{"formula": "Pt2Si3", "sg": "P63/mmc, #194", "case": "(0001) slab, 6.0 Å film", "xc": "LDA", "remark": "doubtful: it includes the strain energy of another functional's geometry", "surface energy γ [J/m^2]": 1.4}
{"formula": "α-Pt2Si", "case": "(101) slab, 9.8 Å film", "xc": "MACE-MPA-0 (machine-learned potential)", "remark": "doubtful", "surface energy γ [J/m^2]": 1.4}
{"formula": "Heusler FeCo2Si", "case": "(110) slab, 3.9 Å film", "xc": "CHGNet 0.3.0 (machine-learned potential)", "surface energy γ [J/m^2]": 1.1}
{"formula": "ordered Mg0.2Cd0.6Zn0.2Te", "sg": "R3m, #160", "case": "(11-20) slab, 4.5 Å film", "xc": "LAK", "remark": "doubtful: it includes the strain energy of another functional's geometry", "surface energy γ [J/m^2]": 0.2}
{"formula": "ordered TiSi0.5Ge0.5", "sg": "C2/m, #12", "case": "(010) slab, 3.7 Å film", "xc": "r2SCAN", "surface energy γ [J/m^2]": 1.7}
{"formula": "Hg4ZnS5", "sg": "R3m", "case": "(11-20) surface, 8.3 Å film", "xc": "r2SCAN+D3(BJ)", "remark": "doubtful: it includes the strain energy of another functional's geometry", "surface energy γ [J/m^2]": 0.3}
{"formula": "TiO2-B", "case": "(100) slab, 11.6 Å film", "xc": "r2SCAN", "remark": "doubtful: the cell's symmetry or starting geometry may have kept it from a lower structure", "surface energy γ [J/m^2]": 1.6, "observed": "TiO2 (rutile, P42/mnm): mean surface energy 2.2 J/m² (anhydrous surface)"}
{"formula": "CrTaO4", "sg": "I41md", "case": "(110) surface, 9.3 Å film", "xc": "PBEsol", "surface energy γ [J/m^2]": 1.3}
{"formula": "fcc Cu", "case": "(311) slab, 10.7 Å film", "xc": "PBEsol", "surface energy γ [J/m^2]": 1.9, "observed": "Cu (Fm-3m): mean surface energy 1.72 J/m² (at melting point)"}
{"formula": "Al2CO", "sg": "P-6m2, #187", "case": "(11-20) slab, 8.6 Å film", "xc": "PBE", "remark": "doubtful: it includes the strain energy of another functional's geometry", "surface energy γ [J/m^2]": 1.2}
{"formula": "MgCdZn2O4", "sg": "P3m1", "case": "(11-20) surface, 5.0 Å film", "xc": "PBE", "surface energy γ [J/m^2]": 0.9}
{"formula": "TaTi", "sg": "Pm-3m, #221", "case": "(110) slab, 9.3 Å film", "xc": "rev-vdW-DF2", "remark": "doubtful: it includes the strain energy of another functional's geometry", "surface energy γ [J/m^2]": 2.2}
{"formula": "BeGePAs", "sg": "R3m, #160", "case": "(11-20) slab, 5.6 Å film", "xc": "PET-OMat-S (machine-learned potential)", "surface energy γ [J/m^2]": 0.8}
{"formula": "cuprite Cu2O", "case": "(111) slab, 7.5 Å film", "xc": "PBE", "surface energy γ [J/m^2]": 0.8}
{"formula": "Li2PdIn", "sg": "F-43m, #216", "case": "(110) slab, 4.5 Å film", "xc": "LDA", "surface energy γ [J/m^2]": 1.0}
{"formula": "Heusler ZrCu2Al", "sg": "Fm-3m", "case": "(110) surface, 8.7 Å film", "xc": "LDA", "remark": "doubtful: it includes the strain energy of another functional's geometry", "surface energy γ [J/m^2]": 2.3}
{"formula": "B2 SiCo", "case": "(110) slab, 17.7 Å film", "xc": "WC", "remark": "doubtful: it includes the strain energy of another functional's geometry", "surface energy γ [J/m^2]": 1.2}
{"formula": "LaAlO3", "sg": "I4/mcm, #140", "case": "(100) slab, 10.8 Å film", "xc": "PET-OMat-S (machine-learned potential)", "surface energy γ [J/m^2]": 1.2}
{"formula": "RuCoNiCu", "sg": "I-4m2, #119", "case": "(100) slab, 3.6 Å film", "xc": "PBEsol", "surface energy γ [J/m^2]": 2.4}
{"formula": "Ti2CN", "sg": "R-3m, #166", "case": "(11-20) slab, 7.6 Å film", "xc": "PET-OMat-S (machine-learned potential)", "surface energy γ [J/m^2]": 3.0}
{"formula": "ordered InP0.5Sb0.5", "sg": "R-3m, #166", "case": "(11-20) slab, 8.0 Å film", "xc": "PBEsol", "remark": "doubtful: it includes the strain energy of another functional's geometry", "surface energy γ [J/m^2]": 0.6}
{"formula": "Al3NP2", "sg": "P3m1, #156", "case": "(11-20) slab, 7.2 Å film", "xc": "PBEsol", "surface energy γ [J/m^2]": 0.6}
{"formula": "rocksalt TiN", "sg": "Fm-3m, #225", "case": "(001) slab, 10.4 Å film", "xc": "MACE-MPA-0 (machine-learned potential)", "surface energy γ [J/m^2]": 1.2}
{"formula": "Cu4Zn", "sg": "I4/m", "case": "(110) surface, 8.2 Å film", "xc": "r2SCAN+D4", "remark": "doubtful: it includes the strain energy of another functional's geometry", "surface energy γ [J/m^2]": 2.1}
{"formula": "4H-Ag", "case": "(0001) slab, 4.7 Å film", "xc": "SCC-DFTB (tight binding)", "surface energy γ [J/m^2]": 1.0, "observed": "Ag (Fm-3m): mean surface energy 1.13 J/m²"}
{"formula": "orthorhombic Ag2Se", "case": "(100) slab, 6.7 Å film", "xc": "CHGNet 0.3.0+D3(BJ) (machine-learned potential)", "surface energy γ [J/m^2]": 0.5}
{"formula": "RhCo", "sg": "P-6m2", "case": "(11-20) surface, 4.0 Å film", "xc": "PBE", "surface energy γ [J/m^2]": 2.2}
{"formula": "Hf4CN", "sg": "Cmmm", "case": "(010) surface, 7.6 Å film", "xc": "PET-OMat-S (machine-learned potential)", "surface energy γ [J/m^2]": 1.8}
{"formula": "β-Si3N4", "case": "(0001) slab, 7.3 Å film", "xc": "r2SCAN", "remark": "doubtful: it includes the strain energy of another functional's geometry", "surface energy γ [J/m^2]": 3.0, "observed": "Si3N4 (phase not stated): mean surface energy 1.8 J/m² (clean powder)"}
{"formula": "orthorhombic PtSi", "case": "(001) slab, 14.8 Å film", "xc": "PBEsol", "surface energy γ [J/m^2]": 1.7}
{"formula": "NaZnP", "sg": "P4/nmm, #129", "case": "(100) slab, 10.0 Å film", "xc": "PBE+D3(BJ)", "remark": "doubtful: it includes the strain energy of another functional's geometry", "surface energy γ [J/m^2]": 0.8}
{"formula": "HfZrC2", "sg": "P4/mmm", "case": "(110) surface, 7.0 Å film", "xc": "r2SCAN", "surface energy γ [J/m^2]": 1.8}